first transition state in the aqueous cleavage of the Zn-O bond of Zn(OH)(H2O)2-OIn(OH)2(H2O) (a cluster model of an oxide of In, Ga, Zn or Sn, such as IGZO or ITO) by HF, 3 further explicit waters, etchant at 1 mol/L, a path on which the metal first binds the new group; at this point: Zn-F forms by B3LYP-D4/C-PCM → forming bond–leaving group bond angle 82 °